Calculations on WMo4C5 (Amm2) with r2SCAN yield a density of states within about 0.2 eV of the Fermi level of 0.188 states/eV per atom.